Computed values

Within HSE06, the Si-site vacancy in the interface region of SiO2 on a 4H-SiC(1-100) substrate (in 4H-SiC, d = 5.5 Å from interface 1, site CN = 4 (C)) (remark: one site in one model; the defect moves or rebonds away from this site) is found to have a net spin polarization N↑ − N↓ in charge state +2 of 0.00 μ_B and a shortest C-C distance across the vacancy in charge state +2 of 1.50 Å.